First-principles data

When the gas-phase dissociation ZnMe(SiCl3)⁺ → ZnMe + SiCl3⁺ is calculated with ωB97M-V//ωB97X-D3(BJ) (remark: not checked against measurements), the dissociation energy (T = 0 K) is 1.93 eV.

When inward hopping of O at the Ir (111) facet (O overlayer of areal density 10.3 nm⁻² (6 atoms per cell), most weakly held atom penetrating from its optimal site on the surface to its optimal site no more than 2.15 Å beneath it, remainder left adsorbed) is calculated with r2SCAN+rVV10 on rescaled rev-vdW-DF2 geometries (remark: not checked against measurements; the saddle leads to a state with a displaced host atom), the overall classical barrier height (ZPE excluded) is 2.55 eV.

When an O atom (bonded to 2 In and 1 Ga; 3.74 Å from the defect) at interstitial H (charge -1; as H on metal; nearest metals Ga at 1.7 Å, In at 2.0 Å, Ga at 3.3 Å, In at 3.3 Å and In at 3.4 Å) in indium gallium oxide (amorphous, 1 In per 1 Ga) is calculated with r²SCAN (remark: such values missed their lab check; a learned potential made the glass; usually not the lowest form at this charge), the NQCC C_Q for ¹⁷O is 3.78 MHz and the asymmetry η$_{Q}$ of the quadrupole coupling tensor is 0.46.

When F on C's site in 4H-SiC (P63mc) (4H polytype, charge +2, spin 1/2, on the quasi-cubic site of C, about Cs symmetry) is calculated with r2SCAN on HSE06 geometries (remark: this charge is never the stable one), the total net spin on carbon atoms is 0.18 electrons, the total net spin on fluorine atoms is 0.12 electrons and the total net spin on silicon atoms is 0.70 electrons.

We ran binary-encounter-Bethe (BEB) theory on Hartree-Fock orbitals with an ωB97M-V threshold on gaseous WOBr4 (name: tetrabromooxotungsten) (remark: not checked against measurements; Hartree-Fock's electronic state may differ from DFT's) and found that its maximum total ionisation cross section by electron impact is 19.5 Å² and its electron energy at which the ionization cross section peaks is 68 eV.

We ran ωB97M-V//r2SCAN+rVV10 on the reaction O-H* + Zr(NMe2)4 → O-Zr(NMe2)3* + HNMe2 (Zr(NMe2)4 = tetrakis(dimethylamido)zirconium) at a full inhibitor layer of bis(dimethylamino)dimethylsilane (bound by SiMe2(NMe2)2 + H* → SiC4H12N* + C2H7N; 2.3 per nm²) on hydroxylated m-ZrO$_{2}$($\bar{1}$11) with 4.5 bridging OH/nm² (A = 1.33 nm² per cell) (remark: not checked against measurements; from a constrained structure, not a true saddle; the reference layer relaxed to a lower form) and found that its apparent activation energy relative to the separated reactants is 4.47 eV, its activation energy from the adsorbed state is 5.17 eV and its ΔE‡ shift of the TS level by the inhibitor (inhibited − uninhibited, best site on each) is 7.18 eV.

When near-interfacial H_i defect in an a-Al$_{2}$O$_{3}$/a-In$_{3}$GaZn$_{2}$O$_{8}$ stack (host a-Al$_{2}$O$_{3}$, depth from interface 2: 0.5 Å, bonded neighbors: 1 O at q = +1, 1 In and 1 Zn at q = -1) is calculated with TASK (remark: one site in one model; shallow levels aren't counted; its depth differs with its charge), the stable charge q between the valence and conduction band edges of a-In$_{3}$GaZn$_{2}$O$_{8}$ is 1 e.

We ran B2GP-PLYP-D3(BJ)//ωB97X-D3(BJ) on dissociative electron attachment to gas-phase CdH$_{2}$ yielding H⁻ and CdH (remark: not checked against measurements) and found that its 0 K thermochemical threshold energy is 2.42 eV.